First-principles data

Task: estimate the r2SCAN result for Pd$_{3}$Si$_{2}$(001) (P2$_{1}$/m).
Answer: E$_{surf}$ 0.89 J m⁻²

Q: What does r²SCAN+rVV10 give for LiGa$_{3}$SnP$_{4}$(11-20) (P3m1)?
A: The E$_{surf}$ is 0.96 J m⁻².

Q: What does r2SCAN give for Co$_{3}$PtGa$_{4}$(301) (P4/mmm)?
A: The E$_{surf}$ is 1.45 J m⁻².

Q: What does r2SCAN give for the (010) surface of LaLuSc2O6 (Pmc21)?
A: The E$_{surf}$ is 1.29 J m⁻².

Task: estimate the r2SCAN result for the (10-14) surface of Sc2BiSe (R-3m).
Answer: E$_{surf}$ 0.45 J m⁻²

Q: What does r2SCAN give for MgInAlSnSb$_{4}$(121) (I-4)?
A: The E$_{surf}$ is 0.58 J m⁻².

Q: What does r²SCAN+rVV10 give for ordered Sr$_{0.5}$Ca$_{0.5}$AgAs(10-12) (P-3m1)?
A: The E$_{surf}$ is 0.93 J m⁻².

Q: What does r2SCAN give for ordered TlIn$_{1.5}$Ga$_{1.5}$Te$_{7}$(110) (I-4)?
A: The E$_{surf}$ is 0.17 J m⁻².

Q: What does r2SCAN give for ZnInGaGeN$_{4}$(112) (I-4) (remark: may be polar)?
A: The E$_{surf}$ is 2.02 J m⁻².

Task: estimate the r2SCAN result for chalcopyrite BeSnAs$_{2}$(110) (I-42d).
Answer: E$_{surf}$ 0.83 J m⁻²

Q: What does r2SCAN give for the (0001) surface of WRe2N (P-6m2)?
A: The E$_{surf}$ is 1.63 J m⁻².

Q: What does r²SCAN+U give for orthorhombic YFO(100) (Pnma)?
A: The E$_{surf}$ is 1.36 J m⁻².

Q: What does r²SCAN+rVV10 give for alpha-niobium(IV) oxide(101) (I4$_{1}$/a) (remark: perhaps lowered by a distortion)?
A: The E$_{surf}$ is 1.52 J m⁻².

Task: estimate the r2SCAN result for beryllium molybdate(112) (I-4).
Answer: E$_{surf}$ 0.35 J m⁻²

Q: What does r2SCAN give for Ag$_{3}$Au$_{3}$In(111) (Cm)?
A: The E$_{surf}$ is 0.91 J m⁻².

Task: estimate the r2SCAN result for the (10-11) surface of SrLaY3Ge3O13 (P63).
Answer: E$_{surf}$ 1.17 J m⁻²